formula  symmetry  system  method  result  lab value
tetragonal Zr3TaV4Ge4  I4mm  -  PET-MAD-S 1.6 (machine-learned potential)  formation energy -0.66 eV/atom  -
rhombohedral PtSe2  R-3m  0.5 GPa  DFT (r2SCAN)  calculated bandgap energy 0.35 eV  PtSe2 (1T, P-3m1): band gap 0.62 eV (film, bilayer, scanning tunneling spectroscopy)